Computed values

r²SCAN run on ScZrC in R-3m finished: density = 4.70 g/cc, E_hull (compound itself excluded from the hull) = 45 meV atom⁻¹, cohesive energy = 6.43 eV per atom, DOS at the Fermi level = 0.46 per eV per atom
r²SCAN run on YCuF4 in I41/a finished: total magnetic moment per atom = 0.0 μB/atom
r2SCAN+U run on ZnMn3Al8O16(110) slab in P-4m2, another cut (remark: may be polar) finished: surface energy γ = 1.9 J m-2
r²SCAN run on Sr2Al3O6 in I-43m finished: bulk elastic modulus = 32 GPa
r2SCAN+rVV10 run on Ag2HgSnSeS3 in Cm, (001) surface finished: surface energy γ = 0.4 J m-2
r²SCAN run on Ag7GeS6 in P213 finished: formation energy from the elements = -0.2 eV per atom
revTPSS run on Tm5PdGe2 in Cmcm, interstitial N (remark: in a cell of 16 atoms) finished: N binding energy (one added atom) = 3.41 eV, volume occupied by a single inserted N atom = -6.2 Å^3
r²SCAN run on Sc3SiB6 in Imma finished: bulk elastic modulus = 177 GPa
r2SCAN+rVV10 run on Ag3InSb2S6 in R3 finished: bulk elastic modulus = 30 GPa
r²SCAN run on Be11PtSe12(610) slab in Pmna (remark: perhaps lowered by a distortion) finished: surface energy γ = 0.2 J m-2
r²SCAN run on AuHf30C15PBr29 in Cm finished: calculated bandgap energy = 0.0 eV
r2SCAN+rVV10 run on CsLiZn12Al2 in P-3m1 (remark: with most of the surface rearranged) finished: elongation of the Wulff shape = 1.03, flatness of the equilibrium crystal shape = 1, fraction of the Wulff shape covered by the predominant {hkl} family = 41 %, area-averaged γ of the equilibrium crystal shape (ECS) = 0.76 J m-2, formation energy ΔE_f for a 5 nm crystallite = 0.077 eV per atom, Wulff shape sphericity Ψ = 0.94
r²SCAN run on Ca7LaW7SbO32(101) slab in P-4 finished: surface energy γ = 0.8 J m-2
r2SCAN+U run on Ba5V3O13 in P-3 finished: formation energy from the elements = -3.0 eV per atom
r²SCAN run on Ba21OSe6S8F12 in Cm finished: shear modulus μ = 23 GPa, Young modulus = 59 GPa
r2SCANh run on AlTaO3 in Cm finished: formation energy from the elements = -2.9 eV per atom